First-principles data

| Crystal | Symmetry | Functional | Electronic density of states at the Fermi level N(E_F) [per eV per atom] |
|---|---|---|---|
| 3R-NbSe2 | - | r2SCAN+rVV10 | 0.36 |
| Nb6IrPt | Pm-3 | r2SCAN meta-GGA | 0.88 |
| Hf3Ni4Ge4 | Immm | r2SCAN meta-GGA | 0.30 |
| IrPt2Cu | Cmmm | r2SCAN meta-GGA | 0.68 |